We ran r2SCAN-D4/SMD//B3LYP-D4 on the transformation of NH2OH plus SiH3(GeH3) into GeH2(ONH2)(SiH3) plus H2 under aqueous conditions (undissociated molecules at 1 mol/L in pure water, no explicit solvent) (remark: checked against only a few measurements) and found that its reaction Gibbs energy Δ_rG at 25 °C is 8.7 kJ mol⁻¹.